DFT results

indium aluminum nitride In₃Al₅N₈ (P3m1); DFT-PBEsol; hole conductivity effective mass (directional harmonic mean) 0.596 m_0
TiO2 (P3221); DFT (LDA); hole conductivity effective mass (directional harmonic mean) 1.950 m_0 [lab value: TiO2 (anatase, I41/amd): hole mass 0.8 m_e (298 K)]
In₄Se₃S (P3m1); r²SCAN+D3(BJ); hole conductivity effective mass (directional harmonic mean) 0.253 m_0
Pb₂Si₃C₅ (C2); DFT-PBE; hole conductivity effective mass (directional harmonic mean) 0.534 m_0